Cu substitution for Si at the Si-terminated NiSi2(111) ∥ N-terminated TiN(111) CSL interface, solute on an Si site, 2.0 Å from the interface, 0.88 nm²/solute, 7:12 matched surface cells, rotated 10.9°, TiN strained by -2.8%/-2.8% / r2SCAN meta-GGA (remark: not checked against measurements; an idealized interface, with no sites tried inside the TiN) / E_seg vs. substitutional solute in bulk NiSi2 (E_seg < 0: segregation favored): 0.70 eV